DFT results

Crystal, Space group, Method, ρλ product along the least favorable axis [×10⁻¹⁶ Ω m²]
trigonal LaMgPd2Zn2, "P-3m1, #164", r2SCAN, 24.9